an antiparallel bilayer of GaSe-type AlSe on GaSe in AbbA CbbC stacking (sites lettered from the bottom, anions in capitals, strained to a common lattice) was studied in LDA (remark: not checked against measurements), where its energy relative to AbbA BaaB stacking equals 2.54 meV per unit cell, its interlayer spacing between the facing atomic planes equals 3.123 Å, its electrostatic potential step (vacuum above minus below) equals 63.7 mV, its interlayer shear mode of rigid layers equals 14.6 cm-1 and its interlayer breathing mode of rigid layers equals 25.6 cm-1.

a bilayer of GaSe-type GaInTe2 (Te-In-Ga-Te from the bottom) on GaSe-type GaInTe2 (Te-Ga-In-Te from the bottom) in AbbA CbbC stacking (sites lettered from the bottom, anions in capitals) was studied in optB86b-vdW (remark: not checked against measurements; sensitive to the choice of valence shells), where its energy relative to AbbA BaaB stacking equals -1.60 meV per unit cell and its interlayer spacing between the facing atomic planes equals 3.242 Å.

Within r2SCAN+rVV10, a bilayer of GaSe-type Ga2SeTe (Se-Ga-Ga-Te from the bottom) on GaSe-type Ga2SeTe (Te-Ga-Ga-Se from the bottom) with its upper layer shifted 1/6 of the cell's long diagonal from AbbA AccA stacking (sites lettered from the bottom, anions in capitals, AbbA BaaB is at 1/3) (remark: not checked against measurements) is found to have an energy relative to AbbA BaaB stacking of 48.94 meV per unit cell and an interlayer spacing between the facing atomic planes of 3.666 Å.

a bilayer of GaSe-type Ga2SSe (Se-Ga-Ga-S from the bottom) on GaS in AbbA CbbC stacking (sites lettered from the bottom, anions in capitals, strained to a common lattice) was studied in HSE06-D3(BJ) on r2SCAN+rVV10 geometries (remark: not checked against measurements; sensitive to the layer spacing, which this method didn't relax), where its energy relative to AbbA BaaB stacking equals 1.05 meV per unit cell.

Within optB86b-vdW, a bilayer of GaSe-type GaInSe2 (Se-Ga-In-Se from the bottom) in AbbA CbbC stacking (sites lettered from the bottom, anions in capitals) (remark: not checked against measurements; sensitive to the choice of valence shells) is found to have an energy relative to AbbA BaaB stacking of -4.49 meV per unit cell and an interlayer spacing between the facing atomic planes of 3.075 Å.